First-principles data

Crystal, System, Theory, Remark, Result
"chlorine-modified silicon (100) (starting surface: clean, p(2×2) asymmetric dimers, amount added: 6.8 atoms/nm²)", "recoil ejection of Cl from the surface, topmost Cl, bonded to 1 surface Si atom, initial velocity along the outward normal, 1.18 nm² supercell, T = 0 K", r²SCAN, this method missed its lab check on differences between elements' cohesive energies, energy cost of removing a neutral chlorine atom with all atomic positions fixed 4.07 eV
"Si0.5Ge0.5(100), with OH on each dimer's Si and H on its Ge, on alternate sides of the row", "recoil ejection of GeH from the surface, kick along the outward normal to the group GeH as a whole, which has 1 Ge-Ge and 2 Ge-Si bonds to the surface and whose Ge lies 2.12 Å below the highest atom, 1.22 nm² cell at 0 K", r2SCAN+rVV10 on r2SCAN geometries, not checked against measurements, unrelaxed removal energy of neutral GeH (all atoms fixed) 6.26 eV